Calculated properties

CH3CH2I adsorbed on Ru(0001) precovered with 0.6 cymene per nm², 1.59 nm² cell, cymene: p-cymene | rev-vdW-DF2 | shortest adsorbate-to-substrate I–Ru bond distance 2.69 Å | length of the C–H bond in the adsorbed state 1.10 Å | r(C–C) within the adsorbate 1.50 Å | length of the C–I bond in the adsorbed state 2.29 Å